First-principles data

Within PET-OMat-S (machine-learned potential), Ti2In (Cmcm) is found to have an E_f of -0.14 eV/atom. Li1 Na2 Nb1 S4 (P-42m, #111) was studied in PET-OMat-S (machine-learned potential), where its E_f equals -1.12 eV/atom.